First-principles data

wurtzite gallium(III) nitride, B–N complex (B_Ga–Nᵢ), charge +1, Cs symmetry, local vibrational mode: the highest of 8, mainly a stretch of N-N | r2SCAN | vibrational frequency in the harmonic approximation: 1467 1/cm | harmonic vibrational frequency with the defect's ¹⁴N replaced by ¹⁵N: 1441 1/cm | harmonic frequency with ¹⁵N substituted for ¹⁴N at an N site 1.27 Å from the defect N atom: 1443 1/cm